Simulation summary

Compound	Space group	System	Method	Remark	Result
diamond cubic Si	Fd-3m	C-In pair (C_i–In_Si), charge -1, Cs symmetry, local vibrational mode: the 3rd highest of 3, mostly of atoms other than the defect's C	r²SCAN	-	kinetic energy fraction of the mode localized on the larger contributor of the 2 Si neighbors at 1.78 Å from the defect C 0.34; fraction of the mode's kinetic energy on a Si atom 1.78 Å from the defect's C atom (smaller fraction of 2 such atoms) 0.33; fractional contribution to the mode kinetic energy from a Si neighbour 1.76 Å away from the C of the defect 0.19
F-covered Cu(111) at a coverage of 27.3 F atoms/nm², starting from the clean surface	-	0.66 nm² cell	r²SCAN+rVV10	a rebuilt layer, which a real surface needn't reach	broken backbonds per supercell 53
monoclinic HfO2	P21/c	Sc-C pair (Sc_Hf–C_O), charge +3, at a 3-fold site of O, C1 symmetry, local vibrational mode: the 3rd highest of 3	HSE06 at r²SCAN's lattice	its lab check passed, but had no case like this; may lie within the host's longitudinal optical band	vibrational frequency in the harmonic approximation 853 cm^-1
gaseous ReOBr	-	name: bromooxorhenium	B2GP-PLYP-D3(BJ)//ωB97X-D3(BJ)	the singlet is spin-contaminated, so the true gap is probably about twice this	E(singlet) − E(triplet) 0.36 eV
clean Ru(0001)	-	C atom (bonded to 3 H and Pt, and to Ru of the surface; one of 2 alike) of intact adsorbed Pt(MeCp)Me3, coverage 0.99 per nm²	r²SCAN ΔSCF on r²SCAN+rVV10 geometries	not checked against measurements; partly dissociated, with a bond stretched by over 18%; at best metastable, as a reacted form is lower	C 1s core-electron binding energy shift ΔCEBE relative to C with 3 H and Pt as bonded neighbours in Pt(MeCp)Me3 vapour, after adding the work function of the surface without the adsorbate -0.50 eV; initial-state part of the C 1s shift (relative to C bonded to 3 H and Pt in gaseous Pt(MeCp)Me3, after adding the adsorbate-free surface's work function) 2.19 eV; final-state (screening) part of the C 1s shift (relative to C bonded to 3 H and Pt in gaseous Pt(MeCp)Me3, after adding the adsorbate-free surface's work function) -2.69 eV
tetragonal (P42/nmc) ZrO2 with Y on 6.25% of the cation sites, Si on 3.12% of the cation sites and compensating vacancies on 1.56% of the O sites	-	stress-free, one quasi-random Zr29Y2SiO63 cell	HSE06	not checked against measurements; the tetragonal cell is distorted, and is tetragonal only on average	calculated band gap (counting any defect levels) 5.77 eV
MeCpH adsorbed on Sc/Si-terminated ScSi(010) (axes c < a < b)	-	MeCpH: 1-methylcyclopentadiene	detailed balance with unit sticking on rev-vdW-DF2	this method missed its lab check on binding energies	base-10 logarithm of the desorption rate constant in s⁻¹ at 200 °C 2.2; base-10 logarithm of the desorption rate constant in s⁻¹ at 300 °C 5.0; base-10 logarithm of the desorption rate constant in s⁻¹ at 400 °C 6.9
amorphous WO3 with 4.1 OH per nm² (a model of tungsten's native oxide)	-	reaction C4H9S* → C4H8 + S* + H* at a full inhibitor layer of butanethiol (bound by BuSH + OH* → C4H9S* + H2O; 4.1 per nm²), 1.46 nm² cell	optB88-vdW//r²SCAN+rVV10	r2SCAN+rVV10 missed its lab check on layers' densities and losses; one patch of a glass that a learned potential made	activation energy 1.70 eV; reaction energy to the adsorbed products 0.87 eV; reaction energy including product desorption 1.55 eV; energy cost of desorbing the volatile by-product 0.68 eV
LuSi	Cmcm	vacancy-mediated Lu self-diffusion jump, 3.75 Å jump with fractional vector 0, 0, -1	RPBE	not checked against measurements	saddle-point energy relative to the initial state 3.24 eV
Ir	Fm-3m	jump of one solute Mn atom into a neighboring Ir vacancy, 2.72 Å jump with fractional vector 0, 0.5, 0.5	r²SCAN + a wind-force scattering model	this method missed its lab check; its sign is often wrong in transition metals	electron-wind parameter K = ρZ_wind for I ∥ jump vector, counted negative when the wind drives the atom along the electron flow 25 uOhm cm
interstitial H near the interface of nitrided SiO2 on 4H-SiC(11-20)	-	1.5 Å into the amorphous SiO2 from interface 2, bonded to 1 N at charge +1, bonded to 1 Si at charge -1	r²SCAN	one site in one model; the defect moves or rebonds away from this site; its depth differs with its charge; the same calculation in HSE06 missed its lab check	U_eff (q = 0) -1.75 eV
180° ferroelectric domain wall lying in the (21-30) plane of wurtzite MgSe	-	an IDB* with a kink every 2½ cells, whose step moves those kinks, at -3% biaxial strain across the polar axis	HSE06 on r²SCAN+rVV10 geometries	not checked against measurements	domain wall energy 101.9 mJ/m²; ΔE‡ for a one-step displacement of the whole domain wall, per wall area 81.4 mJ/m²
t-BaTiO3(001) (space group P4mm) between Ni-terminated NiAl(001) electrodes in short circuit	-	16 cation planes thick, ending in TiO2 below and BaO above, CsCl-type NiAl strained to fit the film, abrupt single-domain model, polarized toward the top interface, reached by spontaneous reversal from the opposite polarity, at the interface that the polarization points away from	r²SCAN+rVV10	not checked against measurements	number of contacts per unit area between film Ti and electrode Al atoms 6.4 per nm²; d_min(Ti_film–Al_electrode) 3.35 angstrom; mean interfacial bond length between film Ti and electrode Al 3.35 angstrom
amorphous In-Ga-Zn oxide (In:Ga:Zn = 1:1:4)	-	O atom (bonded to 1 Ga and 3 Zn; 2.81 Å from the defect) at interstitial H (charge -1; as H on metal; nearest metals Zn at 1.7 Å, Zn at 1.8 Å, Zn at 2.2 Å, Zn at 2.7 Å and Zn at 2.9 Å)	HSE06 on r²SCAN geometries	such values missed their lab check; a learned potential made the glass; usually not the lowest form at this charge	C_Q(¹⁷O) -1.48 MHz
gaseous TaOI	-	name: iodooxotantalum	B2GP-PLYP-D3(BJ)//ωB97X-D3(BJ)	not checked against measurements; probably a little low, as the bonds to iodine come out too short	vertical electron detachment energy of the anion 1.91 eV
wurtzite AlN with Ca on 8.33% of the cation sites and Si on 8.33% of the cation sites	-	(0001) film at -3% biaxial strain, one quasi-random Al40Ca4Si4N48 cell, uniform polarization reversal through the layered hexagonal structure	r²SCAN+rVV10	-	mean anion travel with respect to the cation sublattice 1.303 angstrom; anion effective charge Z_eff averaged over its displacement -2.91 e
a-In-Zn-O (cation ratio In:Zn = 1:3)	-	Zn atom (bonded to 4 O; 3.08 Å from the defect) at an O vacancy holding one H (charge +1; as H on metal; the missing O was bonded to 1 In and 3 Zn; nearest metals Zn at 1.7 Å, In at 2.1 Å, Zn at 2.2 Å, Zn at 2.5 Å and Zn at 3.1 Å)	r²SCAN	such values missed their lab check; a learned potential made the glass	nuclear quadrupole coupling constant C_Q of ⁶⁷Zn 14.2 MHz; η_Q 0.78
gas-phase dissociative electron attachment e⁻ + Mo(allyl)2 → Mo(allyl) + allyl⁻	-	-	PBE0-D3(BJ)//ωB97X-D3(BJ)	not checked against measurements; a ground state's spin is unsure	thermodynamic threshold energy at 0 K 2.72 eV
bilayer of α-In2Se3 (fourfold side down) in AbBcA CbBaC stacking	-	sites lettered from the bottom, anions in capitals	rev-vdW-DF2 with spin-orbit coupling	not checked against measurements; rough, as the gap is nearly or fully closed; a layer's own planes slip at some shifts, so it may keep its form only by symmetry	valence band maximum at 0.30 of the way from Γ to M relative to the upper vacuum level -6.458 eV; fraction of the VBM probability density in layer 1 from the bottom 0.00 %; fraction of the VBM probability density in layer 2 from the bottom 100 %; conduction band edge at a fraction 0.04 of the path from Γ to K with respect to the vacuum level above the slab -6.440 eV; fraction of the CBM state localized on layer 1 from the bottom 2 %; fraction of the CBM state localized on layer 2 from the bottom 98 %
0°-aligned WSe2/WSe2 bilayer with both layers on AbA sites	-	at -4% biaxial strain, sites lettered from the bottom, anions in capitals	optB86b-vdW	not checked against measurements; sensitive to the choice of valence shells	ΔE relative to AbA BcB stacking 60.66 meV per unit cell; interlayer spacing d (between the facing atomic planes) 3.800 angstrom
the gas-phase dissociative ionization e⁻ + AlH(NHtBu) → Al(NHtBu)⁺ + H + 2 e⁻	-	-	r²SCAN-D4//ωB97X-D3(BJ)	not checked against measurements	thermodynamic threshold energy at 0 K 9.53 eV
pseudomorphic niobium on iridium (110)	-	-	r²SCAN+rVV10	-	lattice mismatch strain of the film against fcc (110) at the same volume per atom (positive if the film is stretched) -7.6 %
aqueous cleavage of the Si-H bond of Si-H on the dimer of a nine-atom cage cut from Si(100) and capped with H (a cluster model of silicon) by HF2⁻	-	3 further explicit waters, etchant at 1 mol/L, an alternative to the lowest path found, direct path with no adduct	ωB97M-V/C-PCM//B3LYP-D4	this method missed its lab check	activation free energy at 25 °C (largest rise from the reactants or any earlier minimum) 130.0 kJ/mol
a-In-Zn-O (cation ratio In:Zn = 2:1)	-	O atom (bonded to 4 In; 2.68 Å from the defect) at an O vacancy holding one H (charge +1; as H on metal; the missing O was bonded to 3 In; nearest metals In at 2.0 Å, In at 2.1 Å, In at 2.8 Å, In at 3.3 Å and In at 3.7 Å)	r²SCAN	not checked against measurements; a learned potential made the glass; without the cell's charged background, about 0.2 eV higher per unit of positive charge; with the core hole its sign may differ	initial-state oxygen 1s core-electron binding energy minus its mean value in the film without defects 0.70 eV; initial-state ΔBE(O 1s) vs. the same atom without the defect 0.01 eV